Within DFT-r2SCAN, Ag1 In1 Mg6 [P-6m2] is found to have a distance between the nearest magnesium and silver atoms of 3.02 Å and a distance between the nearest magnesium and indium atoms of 3.06 Å.
Within DFT-r2SCAN, Nd1 Ru1 Sn3 [Pm-3n] is found to have a distance between the nearest ruthenium and tin atoms of 2.68 Å and a distance between the nearest neodymium and tin atoms of 3.40 Å.
LiCr2(PO4)3 [Cc] was studied in r²SCAN+U, where its distance between the nearest phosphorus and oxygen atoms equals 1.51 Å, its distance between the nearest chromium and oxygen atoms equals 1.85 Å and its distance between the nearest lithium and oxygen atoms equals 2.09 Å.
Ag2 Cl5 La1 [C2/c] was studied in r²SCAN+rVV10, where its distance between the nearest silver and chlorine atoms equals 2.60 Å and its distance between the nearest lanthanum and chlorine atoms equals 2.76 Å.
Within DFT-r2SCAN, Al1 Ca4 Sn8 [Pmm2] is found to have a distance between the nearest aluminum and tin atoms of 2.63 Å, a first-neighbor distance r(Sn–Sn) of 2.92 Å and a distance between the nearest calcium and tin atoms of 3.22 Å.
ZrRh3In2 [Cmmm] was studied in DFT-r2SCAN, where its distance between the nearest rhodium and indium atoms equals 2.76 Å and its distance between the nearest zirconium and rhodium atoms equals 2.77 Å.
Within r²SCAN+U, Ba2 Cr1 O6 Pu1 [Fm-3m] is found to have a distance between the nearest chromium and oxygen atoms of 2.01 Å, a distance between the nearest plutonium and oxygen atoms of 2.13 Å and a distance between the nearest barium and oxygen atoms of 2.93 Å.
Ni2 S5 Sr2 Zr1 [C2/m] was studied in DFT-r2SCAN, where its distance between the nearest nickel and sulfur atoms equals 2.24 Å, its distance between the nearest zirconium and sulfur atoms equals 2.61 Å and its distance between the nearest strontium and sulfur atoms equals 2.95 Å.
Within DFT-r2SCAN, PtCuAl [Fdd2] is found to have a distance between the nearest copper and aluminum atoms of 2.57 Å and a distance between the nearest platinum and aluminum atoms of 2.58 Å.
Ge3 Pt1 Y3 [C2/m] was studied in DFT-r2SCAN, where its distance between the nearest platinum and germanium atoms equals 2.51 Å, its first-neighbor distance r(Ge–Ge) equals 2.65 Å and its distance between the nearest yttrium and germanium atoms equals 2.92 Å.
Cu2 Nb1 Sn4 Zr1 [P4mm] was studied in DFT-r2SCAN, where its distance between the nearest copper and tin atoms equals 2.60 Å, its first-neighbor distance r(Sn–Sn) equals 2.89 Å, its distance between the nearest niobium and tin atoms equals 2.98 Å and its distance between the nearest zirconium and tin atoms equals 2.99 Å.
C13H14F3NO3 [P21] was studied in r²SCAN+rVV10, where its distance between the nearest hydrogen and oxygen atoms equals 0.99 Å, its distance between the nearest hydrogen and nitrogen atoms equals 1.02 Å, its distance between the nearest carbon and hydrogen atoms equals 1.08 Å, its distance between the nearest carbon and oxygen atoms equals 1.22 Å, its distance between the nearest carbon and fluorine atoms equals 1.34 Å and its first-neighbor distance r(C–C) equals 1.39 Å.
Within DFT-r2SCAN, Cr1 Ti4 Zn3 [P4/mmm] is found to have a distance between the nearest titanium and chromium atoms of 2.62 Å and a distance between the nearest titanium and zinc atoms of 2.72 Å.
Within r²SCAN+rVV10, Cs1 Li2 P1 [R-3m] is found to have a distance between the nearest lithium and phosphorus atoms of 2.52 Å and a distance between the nearest cesium and lithium atoms of 3.30 Å.
Within DFT-r2SCAN, Al9 Er1 Fe4 Si6 [P42/nmc] is found to have a distance between the nearest iron and silicon atoms of 2.28 Å, a distance between the nearest iron and aluminum atoms of 2.42 Å and a distance between the nearest erbium and aluminum atoms of 2.96 Å.
Al2 Pd7 Sn1 [I4/mmm] was studied in DFT-r2SCAN, where its distance between the nearest palladium and aluminum atoms equals 2.49 Å, its first-neighbor distance r(Pd–Pd) equals 2.82 Å and its distance between the nearest palladium and tin atoms equals 2.82 Å.
Ca1 Fe2 N1 P1 [Cmcm] was studied in DFT-r2SCAN, where its distance between the nearest iron and nitrogen atoms equals 1.83 Å, its distance between the nearest iron and phosphorus atoms equals 2.35 Å and its distance between the nearest calcium and nitrogen atoms equals 2.51 Å.
Ca2 Co3 Fe1 O12 Sr2 [Pm] was studied in r²SCAN+U, where its distance between the nearest cobalt and oxygen atoms equals 1.77 Å, its distance between the nearest iron and oxygen atoms equals 1.86 Å, its distance between the nearest calcium and oxygen atoms equals 2.34 Å and its distance between the nearest strontium and oxygen atoms equals 2.52 Å.
Within DFT-r2SCAN, Ag1 In4 Sn4 [I-42m] is found to have a distance between the nearest silver and tin atoms of 2.84 Å and a distance between the nearest silver and indium atoms of 2.85 Å.
Al1 Fe2 Ga1 Ru4 [P4/mmm] was studied in DFT-r2SCAN, where its distance between the nearest iron and ruthenium atoms equals 2.57 Å, its distance between the nearest ruthenium and aluminum atoms equals 2.57 Å and its distance between the nearest ruthenium and gallium atoms equals 2.58 Å.
C30H18CuN2O8Re2S10 [P-1] was studied in r²SCAN+rVV10, where its distance between the nearest hydrogen and carbon atoms equals 1.08 Å, its distance between the nearest nitrogen and carbon atoms equals 1.33 Å, its first-neighbor distance r(C–C) equals 1.34 Å, its distance between the nearest carbon and sulfur atoms equals 1.70 Å, its distance between the nearest rhenium and oxygen atoms equals 1.73 Å and its distance between the nearest nitrogen and copper atoms equals 1.86 Å.
Au1 Mn1 Zn4 [P6/mmm] was studied in DFT-r2SCAN, where its first-neighbor distance r(Zn–Zn) equals 2.50 Å and its distance between the nearest manganese and gold atoms equals 2.71 Å.
Mo1 Ta1 Te4 [Pmn21] was studied in r²SCAN+rVV10, where its distance between the nearest molybdenum and tellurium atoms equals 2.72 Å and its distance between the nearest tantalum and tellurium atoms equals 2.75 Å.
K2Mo3As3 [P-6m2] was studied in r²SCAN+rVV10, where its distance between the nearest molybdenum and arsenic atoms equals 2.63 Å and its distance between the nearest potassium and arsenic atoms equals 3.26 Å.